Calculated properties

At the DD-PBE0 on HSE06 geometries level, a Nb-for-Zr substitution adjacent to a H interstitial defect (Nb_{Zr}–H_{i}) in monoclinic ZrO2 (space group P2_1/c) (charge +1, spin 1/2, about C1 symmetry, nucleus: Zr with 7 O at 2.05 to 2.28 Å, 3.43 Å from the atom with the most spin) (remark: hardly checked against measurements for such a metal; the isotropic part lacks core polarization) shows an anisotropic component (A∥ − A_iso)/2 of the ⁹¹Zr hyperfine tensor of -0.38 MHz.
According to DD-PBE0 on HSE06 geometries, a Mg-for-Hf substitution adjacent to a W-for-Hf substitution (Mg_{Hf}–W_{Hf}) in HfZrO4 (space group Pc) (polar orthorhombic phase, Hf and Zr in alternate (001) planes, charge -2, spin 1, about C1 symmetry, nucleus: Zr with 7 O at 2.07 to 2.31 Å, 3.4 Å from the atom with the most spin) (remark: hardly checked against measurements for such a metal; the isotropic part lacks core polarization) has an anisotropic component (A∥ − A_iso)/2 of the ⁹¹Zr hyperfine tensor of -0.51 MHz.